Compound; Symmetry; Case; Functional; Remark; Result
SiMe3(NMe2) adsorbed on Ru(0001), with a quarter layer of O in hcp hollows (2×2); -; coverage 0.99 per nm², intact; rev-vdW-DF2; not checked against measurements; adsorption energy, negative when adsorption is favourable -1.04 eV
an isolated pair of neutral Rh and Hg atoms; -; lowest electronic state found, relative to the separate atoms; scalar-relativistic PBE0; not checked against measurements; pair potential V(r) at r = 2.6 Å -0.425 eV
hydroxyl-covered monoclinic HfO2(-111) with OH densities of 2.3 nm⁻² (terminal) and 2.3 nm⁻² (bridging); -; "surface O atom (bonded to 3 Hf, and to Hf of the adsorbate; 1.1 Å below the adsorbate-free surface's top heavy atom) beside intact adsorbed Hf(NEtMe)4, coverage 0.76 per nm²"; HSE06 ΔSCF on r2SCAN+rVV10 geometries; its lab check passed, but had no case like this; "E_B(O 1s) (adsorbate-free surface E_vac = 0, calibrated to one experimental line) 535.11 eV; O 1s core-level shift with respect to the substrate line -0.08 eV"
methylated a-SiO2 slab modeling SiOCH, bearing 2.8 Si-CH3 groups and 1.4 OH groups per nm²; -; "reaction [C3H8Si]H* + RuO4 → [C3H8Si]ORuO2(OH)* at a full inhibitor layer of (dimethylamino)trimethylsilane (bound by SiMe3(NMe2) + H* → SiC3H9* + C2H7N; 0.7 per nm²), 1.45 nm² cell"; rev-vdW-DF2//r2SCAN+rVV10; "not checked against measurements; an unconfirmed saddle; one patch of a glass that a learned potential made; the slab may have a lower form"; "transition-state energy referenced to the reactants at infinite separation 0.82 eV; transition-state energy relative to the adsorbed state 1.30 eV"
chlorine-on-oxygen substitutional defect in amorphous indium-gallium-zinc oxide (In:Ga:Zn molar ratio of 3:1:1); -; charge +1, as a chloride ion, with Cl bonded to Zn at 2.40 Å, In at 2.55 Å, Zn at 2.56 Å, In at 2.60 Å; DFT (r2SCAN); a learned potential made the glass; "maximum harmonic wavenumber ν̃_max of the defect atoms, host held fixed 298 cm⁻¹; net charge on that Cl (Bader partitioning) -0.65 e"
GaN (wurtzite), Sc content 33.3% of cation sites; -; (0001) film at -3% biaxial strain, one quasi-random Ga32Sc16N48 cell, single domain; DFT (r2SCAN); not checked against measurements; "elastic modulus C11 311 GPa; elastic modulus C12 161 GPa; elastic modulus C13 132 GPa; elastic modulus C33 310 GPa; elastic modulus C44 61 GPa"
pair of neutral Zn and Se atoms in vacuum; -; lowest electronic state found, classical scattering by the repulsive part of the potential, by centre-of-mass energy; scalar-relativistic r2SCAN; not checked against measurements; "momentum-transfer cross section at 100 eV 3.66 Å²; momentum-transfer cross section at 300 eV 2.34 Å²; momentum-transfer cross section at 1000 eV 1.32 Å²; momentum-transfer cross section at 3000 eV 0.678 Å²"
H_i in a-InGaZnO4 (quench rate 270 K/ps); -; 168-atom sample no. 1; DD-PBE0; "a learned potential made the glass; the activation energy is too high, to judge by measurements"; long-range migration barrier from the lowest-energy site, charge state +1 1.46 eV
H_i in a-In-Ga-Zn-O (In:Ga:Zn = 4:2:3); -; Fermi level at the conduction band minimum, against ½H2; DFT (r2SCAN); "a learned potential made the glass; not checked against measurements"; "σ(E_f) at the most stable site across samples, q = +1 0.09 eV; sample-to-sample spread (1σ) in the formation energy at the most stable site for charge -1, taking only the hydride form for charge -1 0.37 eV"
intermediate in the aqueous cleavage of the B-O bond of B(OH)2-OPO(OH)2 (a cluster model of borophosphosilicate glass) by HF2⁻; -; "3 further explicit waters, etchant at 1 mol/L, associative path; at this point: adduct"; ωB97M-V/SMD//B3LYP-D4; -; "B-O WBO (bond to leaving group) 0.70; central B atomic charge (IAO) 0.95 e; partial charge on the leaving oxygen from intrinsic atomic orbital analysis -0.88 e; WBI(B–F, new bond) 0.71"
Hf-substituted perovskite CaTiO3 (3 Hf on Ti sites per 8 formula units); -; one quasi-random cell, stress-free, space group P1, pseudocubic axes a ≤ b ≤ c, single domain at 0 K and fixed strain; DFT (PBEsol); "the same calculation in r2SCAN+rVV10 missed its lab check; the cell is polar, so this may be a frozen ferroelectric's response; r2SCAN+rVV10 overestimates undoped CaTiO3's permittivity"; "⟨ε_s⟩ 64.3; static k-value in the a direction 74.5; total (electronic + ionic) dielectric constant along b 44.6; static permittivity parallel to the c axis 73.9"
the gas-phase dissociative electron attachment e⁻ + MoCl(NCMe)2 → Mo(NCMe)2⁻ + Cl; -; NCMe: acetonitrile; B2GP-PLYP-D3(BJ)//ωB97X-D3(BJ); not checked against measurements; reaction threshold energy from thermochemistry at 0 K 4.01 eV
gas-phase dissociative ionization e⁻ + PGMEA → CH3CHOC(O)CH3 + CH2OMe⁺ + 2 e⁻; -; parent molecule: 1-methoxy-2-propyl acetate; r2SCAN-D4//ωB97X-D3(BJ); -; reaction threshold energy from thermochemistry at 0 K 10.34 eV
gaseous SnEt3Cl⁺; -; doublet, cation of: chlorotriethyltin; ωB97X-D3(BJ); -; largest ∠C–Sn–Cl 110 °
gas-phase reaction MnF2 → MnF + F; -; -; a collision-limit estimate on ωB97M(2)//PBE0-D3(BJ); not checked against measurements; "upper-limit estimate of log10(k_∞ / s⁻¹) at T = 200 °C -41.9; upper-limit estimate of log10(k_∞ / s⁻¹) at T = 300 °C -31.7; upper-limit estimate of log10(k_∞ / s⁻¹) at T = 400 °C -24.5"
indium mononitride; -; -; DFT (r2SCAN); -; "on-site spring constant k_min of indium in the most compliant direction 13.9 eV/Å²; In self-force constant in the principal direction of intermediate stiffness 14.7 eV/Å²; In self-force constant along the stiffest principal axis 14.7 eV/Å²"
Mo((CH3)3CN)2(N(CH3)2)2 adsorbed on Si-terminated Mo3Si(110); -; -; RPBE//rev-vdW-DF2; the same calculation in rev-vdW-DF2 missed its lab check; "surface binding energy of the adsorbate, E_b (negative if bound) 0.25 eV; E_form using solid Mo and CH4, NH3 and H2 gases as references 13.23 eV"
bare Cu(111); -; "reaction HfCl4 → HfCl3* + Cl* at a full inhibitor layer of methanesulfonic acid (bound by MeSO3H → CH3SO3* + ½ H2; 5.4 per nm²), 1.48 nm² cell, gas at 10 Pa"; transition-state theory on rev-vdW-DF2//r2SCAN+rVV10; "not checked against measurements; an inhibitor lifts off the surface, over an unknown barrier; from a constrained structure, not a true saddle; includes a rearrangement of the surface; the inhibitors move aside, over an unknown barrier; the reference layer relaxed to a lower form; the top may be a constrained point on the way into the layer; with estimated vibrations"; "Arrhenius activation energy of the surface reaction starting from the adsorbed state at 250 °C 0.42 eV; log10 of the surface reaction rate constant relative to the adsorbed state, k in s⁻¹, T = 250 °C 9.5; log k_b (base 10, backward reaction, s⁻¹) at 250 °C 0.7; log10 of the reaction probability per impingement at T = 250 °C -0.1"
polar Pca2₁ phase of ZrO2 with 6.25 cat.% Y and 6.25 cat.% Nb; -; stress-free, one quasi-random Zr28Y2Nb2O64 cell, uniform polarization reversal with the polar and spacer layers swapping roles; DFT-LDA; "the same calculation in r2SCAN+rVV10 missed its lab check; real films switch at far lower fields"; "forward-switching intrinsic E_c, from the steepest gradient of the energy–polarization path 8.8 MV/cm; ideal coercive field from the steepest point of the switching energy profile, backward 10.0 MV/cm"
Ti2CN; I41/amd; vacancy-assisted diffusion of substitutional Ag on Ti sites, an ordered alloy; HSE06 on r2SCAN geometries; "not checked against measurements; a hybrid on so coarse a k-mesh is unreliable in a metal; activation energies built on it missed their lab check"; E_m in the (001) plane 4.72 eV
amorphous In-Zn oxide (In:Zn = 1:5); -; "O atom (of a hydroxyl; neighbours Zn at 2.01 Å (which has 4 O), Zn at 2.08 Å (5 O), In at 2.25 Å (5 O); H at 0.991 Å; 0.99 Å from the defect) at interstitial H (charge +1; as a hydroxyl; nearest metals Zn at 2.4 Å, In at 2.8 Å, Zn at 2.8 Å, Zn at 2.8 Å and In at 2.9 Å)"; LAK ΔSCF on r2SCAN geometries; "a learned potential made the glass; includes a lasting rearrangement of the glass; without the cell's charged background, about 0.2 eV higher per unit of positive charge"; O 1s core-level shift (CLS) from the mean O binding energy in the pristine film 1.52 eV
H_i in a-In-Ga-Zn-O (In:Ga:Zn = 4:1:1); -; charge -1, as a hydroxyl whose O is bonded to In at 2.25 Å, In at 2.36 Å, In at 2.37 Å, with the next O 1.79 Å from H; DFT (r2SCAN); "a learned potential made the glass; this method's wavenumbers just missed their lab check"; "harmonic wavenumber of the O–H stretching mode 3087 cm⁻¹; O–H distance 0.999 angstrom; Bader charge on H 0.61 e"
elementary step HCOOH* → HCOO* + H* on Rh(111) precovered with 1.9 cyclopentadienyl groups per nm²; -; 1.57 nm² cell; optB88-vdW//rev-vdW-DF2; "the same calculation in rev-vdW-DF2 missed its lab check on clean surfaces' barriers; the clean surface's cell may differ in width"; E_TS(covered) − E_TS(clean), both relative to the gas phase -0.14 eV
Pt(111) with 0.9 Cl per nm² on its terrace; -; etch step *PtCl + *Cl → PtCl2(g) (the Pt is an adatom, and takes Cl from the terrace), 1.07 nm² cell; transition-state theory on r2SCAN+rVV10; "not checked against measurements; its electronic state is in doubt; the products lie above the transition state; the saddle may be that of another motion"; "decimal logarithm of the rate constant for surmounting the barrier (s⁻¹) at T = 25 °C 8.2; decimal logarithm of the rate constant for surmounting the barrier (s⁻¹) at T = 250 °C 10.3; decimal logarithm of the rate constant for surmounting the barrier (s⁻¹) at T = 600 °C 11.4"